1. Ta₄Nb₄Tc [I4/mmm, No. 139]: DFT-r2SCAN Ta 5d PDOS at E_F (states/eV/Ta atom) 0.84, Nb 4d PDOS at E_F (states/eV/Nb atom) 1.11, Tc 4d PDOS at E_F (states/eV/Tc atom) 0.52
2. SrMg₄Ga [Cmcm, No. 63]: DFT-r2SCAN Sr 4d PDOS at E_F (states/eV/Sr atom) 1.00, Ga 4s PDOS at E_F (states/eV/Ga atom) 0.028, Ga 4p PDOS at E_F (states/eV/Ga atom) 0.69
3. TaPd₆Au₅ [Cmmm, No. 65]: DFT-r2SCAN Ta 5d PDOS at E_F (states/eV/Ta atom) 0.53, Pd 4d PDOS at E_F (states/eV/Pd atom) 0.18, Au 5d PDOS at E_F (states/eV/Au atom) 0.096
4. Nb₄FeBi₂ [I4/mcm, No. 140]: DFT-r2SCAN Nb 4d PDOS at E_F (states/eV/Nb atom) 0.50, Fe 3d PDOS at E_F (states/eV/Fe atom) 0.60, Bi 6s PDOS at E_F (states/eV/Bi atom) 0.008, Bi 6p PDOS at E_F (states/eV/Bi atom) 0.081
5. Ti2Ta3W [P-1]: DFT-r2SCAN Ti 3d PDOS at E_F (states/eV/Ti atom) 1.30, Ta 5d PDOS at E_F (states/eV/Ta atom) 0.89, W 5d PDOS at E_F (states/eV/W atom) 0.45
6. V₁₂ZnAl₃ [Pmmm, No. 47]: DFT-r2SCAN V 3d PDOS at E_F (states/eV/V atom) 1.19, Zn 3d PDOS at E_F (states/eV/Zn atom) 0.042, Al 3p PDOS at E_F (states/eV/Al atom) 0.20
7. Ca₃Pd₄Al₄ [Immm, No. 71]: DFT-r2SCAN Ca 3d PDOS at E_F (states/eV/Ca atom) 0.29, Pd 4d PDOS at E_F (states/eV/Pd atom) 0.16, Al 3p PDOS at E_F (states/eV/Al atom) 0.53
8. Fe2Pd9Te [P4/mmm]: DFT-r2SCAN Fe 3d PDOS at E_F (states/eV/Fe atom) 0.48, Pd 4d PDOS at E_F (states/eV/Pd atom) 0.64, Te 5s PDOS at E_F (states/eV/Te atom) 0.051, Te 5p PDOS at E_F (states/eV/Te atom) 0.85